Li2PdGe (space group F-43m) by GGA-PBE -> volume 14 Å³/atom
ZrNiBe2 (space group Cmcm) by the learned potential PET-OMATPES, at its own relaxed structure and not DFT's -> volume in a learned potential, at its own relaxed structure 12.38 Å³ per atom, formation energy in a learned potential, at its own relaxed structures -0.298 eV per atom, energy above rivals in a learned potential, at its own relaxed structures 88 meV per atom
Ta2OsPtSn2 (space group I-42d) by r2SCAN+rVV10 -> energy of formation -0.4 eV/atom
Rb2Pt3Se4 (space group Fmmm) by HSE -> calculated band gap 1.9 eV
Ca2C3 (space group I4/mmm) by r²SCAN -> net moment 0.0 μB/atom
Li12Mg17 (space group I-43m) by r²SCAN -> net moment 0.0 μB/atom
KInTe2 (space group I4/mcm) by r2SCAN+rVV10 -> shear modulus 14 GPa, Young's modulus 35 GPa
KScSe2 (space group R-3m) by DD-r2SCANH with spin-orbit coupling -> calculated band gap 2.6 eV
Ir2P (space group Fm-3m) by r²SCAN -> energy of formation -0.5 eV/atom
ZrFe4As2 (space group P42/mnm), double counting: fixed, kelvin: 600 by PBEsol+DMFT at 600 K with a fixed double counting, paramagnetic -> paramagnet's gap by DMFT 0.0 eV, mass enhancement by DMFT 2.7, electronic heat capacity coefficient γ by DMFT, per formula unit 104.8 mJ/(mol K²), paramagnet's largest lasting local moment along one axis by DMFT 1.2 μB, largest instantaneous local moment along one axis by DMFT 2.11 μB
PtTeCl (space group P21/c) by HSE -> calculated least direct gap 0.92 eV
Ra2PbSn2S5 (space group P-1) by HSE -> calculated least direct gap 1.96 eV
SrCaCu4S4 (space group P2/m) by r²SCAN -> electronic permittivity by r2SCAN 7.44
Pb2ZnWO6 (lead zinc tungstate) (space group R-3) by HSE -> calculated least direct gap 3.95 eV, density 9.86 g/cm³, energy above competing phases 85 meV/atom
LiMn2AsO6 (space group R3) by r2SCAN+U -> largest atomic moment 4.02 μB, magnetisation 0.99 T, lead of parallel spins over the best other order 7.5 meV per magnetic atom
AgI2Cl (space group Cm) by r2SCAN+rVV10 -> calculated band gap 0.9 eV